hexagonal-diamond Ge (P63/mmc), +2% uniaxial strain along [1-100], other dimensions held
functional: r2SCAN
lowest zone-center optical phonon frequency (negative if imaginary): 57.05 cm^-1

LaPd2As2 (Fmmm)
functional: HISS+SOC
volume: 19.2 Å3/atom